Calculated properties

[r2SCAN meta-GGA] orthorhombic MnV2Co6Ge3 (space group Immm): mean distance from V to its 8 nearest neighbours = 2.462 Å
[r2SCAN meta-GGA] orthorhombic Ta2V6Pd (space group Immm): mean distance from V to its 8 nearest neighbours = 2.634 Å
[DFT (PBEsol)] orthorhombic V3CrFe10 (space group Amm2): mean distance from V to its 8 nearest neighbours = 2.468 Å